Simulation summary

rhombohedral ordered ZnS0.625Se0.375 in R3m, #160, neutral Zn vacancy (VZn) (site 8 of 8), 48-atom supercell by HSE06 hybrid DFT (remark: doubtful: the run may have ended in a false, metastable or unconverged electronic or spin state) => computed width of the largest electronic gap close to EF 2.422 eV, computed HOMO-LUMO gap 0.000 eV
hexagonal LaSF in P-6m2, #187 by RS-DDH => computed width of the largest electronic gap close to EF 2.925 eV, computed HOMO-LUMO gap 2.925 eV [experimental value: LaSF (tetragonal, PbFCl type, P4/nmm): optical gap = 3.0 eV (diffuse reflectance)]